First-principles data

tetragonal CoAl4 in I4/m, no. 87 was studied in MACE-MPA-0 (machine-learned potential), where its cell volume per atom equals 14 Å3/atom.

tetragonal SiGe5N8 in I-4, no. 82 was studied in DFT (PBEsol) (remark: doubtful), where its hole effective mass (harmonic mean over directions) equals 1.415 m_e.